First-principles data

Cs2LiVO4 (cesium lithium vanadium oxide) (No. 36); r²SCAN shifted to the HSE06 gap; optical absorption edge at 1 μm⁻¹ (direct transitions only): 5.70 eV; calculated energy difference ΔE (absorption onset minus band gap): 0.07 eV; optical absorption edge at 10 μm⁻¹ (direct transitions only): 5.76 eV; 589 nm absorption coefficient due to k-conserving transitions: 0.00 per μm; ideal PCE at 0.5 μm absorber thickness (direct transitions only): 0.0 %
GaVO3 (gallium vanadium oxide) (No. 62); r²SCAN+U shifted to the HSE06 gap; optical absorption edge at 1 μm⁻¹ (direct transitions only): 2.88 eV; calculated energy difference ΔE (absorption onset minus band gap): 0.27 eV; optical absorption edge at 10 μm⁻¹ (direct transitions only): 2.97 eV; 589 nm absorption coefficient due to k-conserving transitions: 0.00 per μm; ideal PCE at 0.5 μm absorber thickness (direct transitions only): 5.5 %
C17H20ClN (P21); r²SCAN+rVV10 shifted to the HSE06 gap; optical absorption edge at 1 μm⁻¹ (direct transitions only): 4.83 eV; calculated energy difference ΔE (absorption onset minus band gap): 0.05 eV; optical absorption edge at 10 μm⁻¹ (direct transitions only): 5.56 eV; 589 nm absorption coefficient due to k-conserving transitions: 0.00 per μm; ideal PCE at 0.5 μm absorber thickness (direct transitions only): 0.0 %
Cd(HF)(AsF6)2 (No. 14); r²SCAN shifted to the HSE06 gap; optical absorption edge at 1 μm⁻¹ (direct transitions only): 7.51 eV; calculated energy difference ΔE (absorption onset minus band gap): 0.52 eV; optical absorption edge at 10 μm⁻¹ (direct transitions only): 8.02 eV; 589 nm absorption coefficient due to k-conserving transitions: 0.00 per μm; ideal PCE at 0.5 μm absorber thickness (direct transitions only): 0.0 %
K2LiVO4 (potassium lithium vanadium oxide) (No. 12); r²SCAN shifted to the HSE06 gap; optical absorption edge at 1 μm⁻¹ (direct transitions only): 5.73 eV; calculated energy difference ΔE (absorption onset minus band gap): 0.08 eV; optical absorption edge at 10 μm⁻¹ (direct transitions only): 5.79 eV; 589 nm absorption coefficient due to k-conserving transitions: 0.00 per μm; ideal PCE at 0.5 μm absorber thickness (direct transitions only): 0.0 %
Sr2NpO5 (strontium neptunium oxide) (No. 15); r²SCAN shifted to the HSE06 gap; optical absorption edge at 1 μm⁻¹ (direct transitions only): 5.02 eV; calculated energy difference ΔE (absorption onset minus band gap): 0.92 eV; optical absorption edge at 10 μm⁻¹ (direct transitions only): 5.25 eV; 589 nm absorption coefficient due to k-conserving transitions: 0.00 per μm; ideal PCE at 0.5 μm absorber thickness (direct transitions only): 0.0 %
RbTlV2Cl8 (rubidium thallium vanadium chloride) (No. 148); r²SCAN+U+rVV10 shifted to the HSE06 gap; optical absorption edge at 1 μm⁻¹ (direct transitions only): 3.42 eV; calculated energy difference ΔE (absorption onset minus band gap): 0.03 eV; optical absorption edge at 10 μm⁻¹ (direct transitions only): 3.55 eV; 589 nm absorption coefficient due to k-conserving transitions: 0.00 per μm; ideal PCE at 0.5 μm absorber thickness (direct transitions only): 1.6 %
BaCdIn2Cl6 (R-3); r²SCAN+rVV10 shifted to the HSE06 gap; optical absorption edge at 1 μm⁻¹ (direct transitions only): 4.12 eV; calculated energy difference ΔE (absorption onset minus band gap): 0.25 eV; optical absorption edge at 10 μm⁻¹ (direct transitions only): 4.28 eV; 589 nm absorption coefficient due to k-conserving transitions: 0.00 per μm; ideal PCE at 0.5 μm absorber thickness (direct transitions only): 0.0 %
CsThS2F (No. 11); r²SCAN+rVV10 shifted to the HSE06 gap; optical absorption edge at 1 μm⁻¹ (direct transitions only): 4.13 eV; calculated energy difference ΔE (absorption onset minus band gap): 0.24 eV; optical absorption edge at 10 μm⁻¹ (direct transitions only): 4.31 eV; 589 nm absorption coefficient due to k-conserving transitions: 0.00 per μm; ideal PCE at 0.5 μm absorber thickness (direct transitions only): 0.0 %
Li6Cr2O7 (lithium chromium oxide) (No. 2); r²SCAN+U shifted to the HSE06 gap; optical absorption edge at 1 μm⁻¹ (direct transitions only): 2.78 eV; calculated energy difference ΔE (absorption onset minus band gap): 0.10 eV; optical absorption edge at 10 μm⁻¹ (direct transitions only): 2.89 eV; 589 nm absorption coefficient due to k-conserving transitions: 0.00 per μm; ideal PCE at 0.5 μm absorber thickness (direct transitions only): 6.3 %
SrMg3Br8 (strontium magnesium bromide) (No. 166); r²SCAN+rVV10 shifted to the HSE06 gap; optical absorption edge at 1 μm⁻¹ (direct transitions only): 5.24 eV; calculated energy difference ΔE (absorption onset minus band gap): 0.12 eV; optical absorption edge at 10 μm⁻¹ (direct transitions only): 6.25 eV; 589 nm absorption coefficient due to k-conserving transitions: 0.00 per μm; ideal PCE at 0.5 μm absorber thickness (direct transitions only): 0.0 %
C13H9ClO2 (No. 2); r²SCAN+rVV10 shifted to the HSE06 gap; optical absorption edge at 1 μm⁻¹ (direct transitions only): 4.44 eV; calculated energy difference ΔE (absorption onset minus band gap): 0.05 eV; optical absorption edge at 10 μm⁻¹ (direct transitions only): 4.52 eV; 589 nm absorption coefficient due to k-conserving transitions: 0.00 per μm; ideal PCE at 0.5 μm absorber thickness (direct transitions only): 0.0 %